Simulation summary

formula & system & method & mean Si–N distance (defect Si to 4 N neighbours) [Å] \\
\hline
GaN & In–Si defect pair (InGa–SiGa), defect charge +1, C1 point symmetry & RPBE at r²SCAN's lattice & 1.775 \\